Calculated properties

compound  space group  system  theory  remark  result
low quartz (SiO2)  -  interstitial Pt (Pt_{i})  G₀W₀@r2SCAN + r2SCAN relaxation energies  a lower state may be missing; spin-orbit coupling matters here, and is left out; less sure for a partly filled d or f shell; an unsure finite-size correction; the host's gap may be too narrow; not converged with the cell's size; not checked against measurements  ε(+2/+1) − Ev 2.66 eV
monoclinic HfO2  -  complex formed by interstitial H and W substituting for Hf (H_{i}–W_{Hf}), total magnetization (μB): 0 for q = +3, 1 for q = +2  r²SCAN  the pair isn't bound at some charges; this method missed its lab check  ε(+3/+2) − Ev 2.03 eV; Ec − ε(+3/+2) 2.55 eV
monoclinic Ga2O3  -  Si substituting for O (Si_{O}), at the 4i position with 3 Ga nearest neighbours at 1.87 Å on average  DD-RSH-CAM  an unsure finite-size correction; the host's gap may be too wide  ε(+6/+4) − Ev 3.49 eV; Ec − ε(+6/+4) 2.24 eV
BN  F-43m  complex formed by Si substituting for B and Mg substituting for B (Si_{B}–Mg_{B}), most stable configuration of each charge state  HSE06  not checked against measurements  ε(+1/0) − Ev 0.11 eV; dε(+1/0)/dP, referenced to the VBM 0 meV/GPa; pressure dependence of the (+1/0) level depth below EC, d(EC − ET)/dP 3 meV/GPa
HfZrO4  Pc  Ta on Hf's site next to interstitial H, net spin 1 μB at charge -1 and 0 μB at charge -2, in a metastable form at charge -1  DD-r2SCAN  -  ε(−1/−2) − Ev 5.17 eV; Ec − ε(−1/−2) 1.16 eV